When K2WBr4F2 (C2/m) is calculated with r2SCAN+U+rVV10, the largest spin moment within a sphere is 0.86 μB.

We ran r2SCAN meta-GGA on Pt2AgIn2 (P4/mbm) and found that its mean Bader basin volume (Pt) is 21.1 Å³, its mean Bader basin volume (Ag) is 19.2 Å³ and its mean Bader basin volume (In) is 15.7 Å³.

We ran r2SCAN+rVV10 on triclinic C₂₆H₁₆N₄O₄ (P-1, triclinic) and found that its energy above hull is 211 meV/atom, its cohesive energy is 5.51 eV/atom and its density is 1.62 g/cm³.

When monoclinic Hf₂Zr₂C₃ (C2/m, monoclinic) is calculated with r2SCAN meta-GGA, the states at Fermi level with spin-orbit coupling is 0.30 per eV per atom and the cohesive energy with spin-orbit coupling is 7.53 eV/atom.

When orthorhombic Rh₈SnGe₂ (Immm, orthorhombic) is calculated with r2SCAN meta-GGA, the mean Bader charge (Rh) is -0.23 e, the mean Bader charge (Sn) is 0.92 e and the mean Bader charge (Ge) is 0.45 e.

We ran r2SCAN+rVV10 on tetragonal europium oxybromide (P4/nmm, tetragonal) and found that its quadrupole coupling size (Br) is 48.6 MHz and its highest NQR line (Br) is 24.3 MHz.

We ran r2SCAN meta-GGA on Pd2AuGa8 (C2/m) and found that its reflectance (450 nm) is 70 %, its reflectance (550 nm) is 71 %, its reflectance (633 nm) is 71 % and its reflectance (650 nm) is 70 %.

We ran r2SCAN meta-GGA on Li8ZrO6 (R-3) and found that its electron mass (in the ab plane) is 2.3 m_e and its electron mass (along c) is 11 m_e.

We ran r2SCAN+U on triclinic Mo₂O₂(PO₄)(P₂O₇) (P-1, triclinic) and found that its electron mass (along a) is 2.6 m_e and its electron mass (at 7° from c) is 21 m_e.

When Fe3Ni2Pt2 (C2/m) is calculated with r2SCAN meta-GGA, the elastic constant (C44) is 97.8 GPa, the elastic constant (C55) is 65.7 GPa, the elastic constant (C66) is 104 GPa, the elastic constant (C15) is -13.1 GPa, the elastic constant (C25) is 4.0 GPa and the elastic constant (C35) is 8.6 GPa.

We ran r2SCAN+U+rVV10 shifted to the HSE06 gap on trigonal RbCaVBr₆ (P312, trigonal) and found that its refractive index at 589 nm (across c) is 1.82 and its refractive index at 589 nm (along c) is 1.80.

When tetragonal Ca₂NiAgN (P4/mmm, tetragonal) is calculated with r2SCAN meta-GGA, the unscreened plasma energy of free electrons is 3.28 eV, the least unscreened plasma energy over polarisations is 2.58 eV, the lowest plasmon is 8.07 eV, the sunlight absorbed by an opaque piece is 49 %, the daylight through a 10 nm film is 37 % and the width of hyperbolic range is 0.15 eV.

When monoclinic CsTl₂MoCl₆ (P2₁/c, monoclinic) is calculated with r2SCAN+U+rVV10, the field gradient Vzz (Mo) is -0.79 ×10²¹ V/m², the field gradient's asymmetry (Mo) is 0.89, the quadrupole coupling size (Mo) is 0.420 MHz and the highest NQR line (Mo) is 0.113 MHz.

When monoclinic Sc₂Cu₂Zn₃ (C2/m, monoclinic) is calculated with r2SCAN meta-GGA, the colour CIELAB (L*) is 80, the colour CIELAB (a*) is 1, the colour CIELAB (b*) is 6 and the colour CIELAB (C*) is 6.

We ran r2SCAN meta-GGA on orthorhombic TiMn₂B₄ (Immm, orthorhombic) and found that its plasma frequency is 3.84 eV, its rms Fermi velocity is 4.26 ×10⁵ m/s, its resistivity times mean free path is 15.1 ×10⁻¹⁶ Ω m², its lowest plasma frequency is 3.33 eV, its highest plasma frequency is 4.36 eV and its resistivity times mean free path along best axis is 12.0 ×10⁻¹⁶ Ω m².

When cubic thulium bismuthide (Fm-3m, cubic) is calculated with r2SCAN+rVV10 (remark: metallic, and in good metals electrons carry most of the heat), the electronic thermal conductivity by Wiedemann Franz at 300 K (r2SCAN) is 28 W/(m K), the bulk over shear modulus is 1.57, the longitudinal sound speed is 3.34 km/s, the transverse sound speed is 1.96 km/s, the mean sound speed is 2.18 km/s, the Debye temperature is 209 K and the minimum lattice thermal conductivity is 0.42 W/(m K).